DFT results

Crystal, Space group, Case, Theory, Remark, Result
ScAgSTe, Pmm2, -, AM05, doubtful: the gap is so narrow that the bands may be crossed or inverted, "calculated direct gap E_g,dir 0.320 eV"
Cd2ZnF6, P-3m1, -, DFT-LDA, -, B_0 134 GPa
cubic BSb, -, -, LDA (VWN), -, CBM effective mass 0.32 m₀
Cd2PbSnS4, Cmmm, on the lattice of Hg2PbSnS4, DFT-LDA, -, electronic density of states near the Fermi level (within about 0.2 eV) 0.174 states/eV per atom